| Compound | Symmetry | Functional | Remark | Highest Γ-point phonon frequency [1/cm] |
|---|---|---|---|---|
| intermetallic NbAl | Fd-3m | DFT (PBEsol) | without LO-TO splitting | 311 |
| intermetallic Co4Ti3Mn | Im-3m | r2SCAN meta-GGA | without LO-TO splitting | 313 |
| intermetallic Ta2W2Co | I4/mmm | EAM (force field) | not the ground state; without LO-TO splitting | 208 |
| intermetallic Rh2AgZn3 | Cmmm | DFT (PBEsol) | without LO-TO splitting | 232 |